At the DFT (r2SCAN) level, the 19 non-hydroxyl O atoms (those within 4 Å of the defect) at an O vacancy holding two H (charge +2; as one H on metal and a hydroxyl; the missing O was bonded to 3 In and 1 Zn; nearest metals In at 2.0 Å, In at 2.3 Å, In at 2.4 Å, Zn at 2.4 Å and Zn at 3.0 Å) in amorphous InGaZnO4 (remark: not checked against measurements; a learned potential made the glass; without the cell's charged background, about 0.2 eV higher per unit of positive charge) shows a mean initial-state O 1s binding-energy shift (relative to the same atoms without the defect) of 0.26 eV.